First-principles data

With optPBE-vdW, we obtain for LiH4WNS4 (I-4) (remark: without LO-TO splitting) a highest optical phonon frequency at Γ of 3253 cm^-1.
With SevenNet-l3i5 (machine-learned potential), we obtain for Pt2HfLaGe2 (P-3m1) (remark: without LO-TO splitting) a highest optical phonon frequency at Γ of 207 cm^-1.